Calculations on Pt3SnPbTeS (No. 160) (2 + 2 superlattice) with PBEsol (remark: doubtful: it relaxed to a cell whose proportions differ from the given one's by over 8%) yield a heat of formation of -0.3 eV/atom. With WC, we obtain for ordered InP0.5As0.5 (No. 115) (remark: doubtful: it includes the strain energy of another functional's geometry) a heat of formation of -0.2 eV/atom. With r²SCAN, we obtain for a two-dimensional structure of WSTe (two layers, parallel, S over Te) (remark: doubtful) an electron affinity of 3.1 eV. Calculations on Cs2HgPbF6 (P4/mmm) (1 + 1 superlattice) with LDA (VWN) yield a CBM effective mass of 0.50 m₀. With PBE, we obtain for NbWSSe3 (No. 25) a calculated band gap of 0.0 eV. With r²SCAN, we obtain for TiTaSiGe (Pmm2) a calculated band gap of 0.0 eV. With r²SCAN, we obtain for TaNbTiCN2 (Pm) (1 + 1 superlattice) a N(E) within ~0.4 eV of EF of 0.403 states/eV per atom. Calculations on ordered ZnTe0.5Se0.5 (No. 156) with LDA yield an orientationally averaged effective hole mass (harmonic average) of 0.208 m₀. Calculations on BaPbHf2O6 (barium lead hafnium oxide) (No. 123) with r²SCAN (remark: doubtful) yield an orientationally averaged effective hole mass (harmonic average) of 1.545 m₀. With PET-OMAD-S (machine-learned potential), we obtain for TiMo2RuC2 (titanium molybdenum ruthenium carbide) (No. 44) an isotropic shear modulus μ (Hill approximation) of 111.2 GPa, a Young's modulus (Voigt–Reuss–Hill average) of 287.0 GPa, a highest Γ-point phonon frequency of the simulation cell of 697.8 cm⁻¹, a Poisson's ratio (Voigt–Reuss–Hill average) of 0.291, a vL (polycrystal) of 6.673 km/s and a polycrystalline shear wave velocity of 3.625 km/s. With PBE, we obtain for IrCu3 intermetallic (No. 166) a volume per atom of 13 Å^3/atom. With PBE+D3, we obtain for a sheet of Ge2P2Te (remark: doubtful: it includes the strain energy of another functional's geometry) a heat of formation of 0.1 eV/atom. Calculations on HfGeSi2O8 (No. 44) (1 + 1 superlattice) with PBEsol yield a CBM effective mass of 0.38 m₀. With PET-OMat-S (machine-learned potential), we obtain for HfCoNi intermetallic (No. 74) (1 + 1 superlattice) an isotropic shear modulus μ (Hill approximation) of 73.39 GPa, a Young's modulus (Voigt–Reuss–Hill average) of 192.9 GPa, a highest Γ-point phonon frequency of the simulation cell of 334.6 cm⁻¹, a Poisson's ratio (Voigt–Reuss–Hill average) of 0.314, a vL (polycrystal) of 4.740 km/s and a polycrystalline shear wave velocity of 2.466 km/s. With LDA, we obtain for TiVMo2N4 (titanium vanadium molybdenum nitride) (No. 187) (1 + 1 superlattice) a N(E) within ~0.4 eV of EF of 0.328 states/eV per atom. With LDA, we obtain for a sheet of WSeTe (two layers, turned 180°, Te over W) a calculated smallest valence-to-conduction band gap at the same k-point of 0.834 eV.